First-principles data

formula; functional; remark; result
cubic Mo₃Ge(100) on top of cubic YMg(100); r2SCAN+rVV10; -; "work of separation 2.94 J/m²; closest atomic contact across the interface 2.69 Å; junction contact potential 1.03 eV"
cubic AcH₂(111) on top of orthorhombic BaCu₂S₂(101); r2SCAN+rVV10; this method failed a lab check: work of separation; work of separation 1.21 J/m²
orthorhombic Si₂N₂O(110) on top of tetragonal MgTa₂O₆(101); r2SCAN+rVV10; -; "work of separation 2.33 J/m²; closest atomic contact across the interface 1.62 Å; interface dipole potential step ΔV 0.596 eV"
I4/mmm Pt2Si(112) on P63/mmc Ru(10-10), fit 3; r2SCAN+rVV10; -; "work of separation 4.77 J/m²; closest atomic contact across the interface 2.38 Å; junction contact potential 0.444 eV"
F-43m TiNiSn(110) on Pnma GeS(001); r2SCAN+rVV10; -; "work of separation 1.71 J/m²; closest atomic contact across the interface 2.22 Å; interface dipole potential step ΔV -0.191 eV"
trigonal SnS₂(0001) on top of hexagonal MoTe₂(0001); r2SCAN+rVV10; -; "work of separation 0.303 J/m²; closest atomic contact across the interface 3.86 Å; interface dipole potential step ΔV 0.271 eV"
NiAl(110)/ZrO₂(101) (tetragonal zirconia type); r2SCAN+rVV10; this method failed a lab check: a work of adhesion's change between two substrates; "work of separation 1.02 J/m²; adhesion work (no more than twice the surface energy of the metal) 1.02 J/m²; contact angle (CA) 119 deg"
P63/mmc SrIn2P2(10-10) on R-3m Ca2PI(10-14); r2SCAN+rVV10; -; "work of separation 0.611 J/m²; closest atomic contact across the interface 2.57 Å; interface dipole potential step ΔV 0.890 eV"